Computed values

Task: estimate the HSE06 result for YAuTe₂ (R3̄m, #166) (remark: doubtful: it includes the strain energy of another functional's geometry).
Answer: enthalpy of formation -0.86 eV/atom

Task: estimate the r²SCAN result for Fe₂CoPd (I4/mmm, #139) (remark: doubtful: it includes the strain energy of another functional's geometry).
Answer: enthalpy of formation 0.00 eV/atom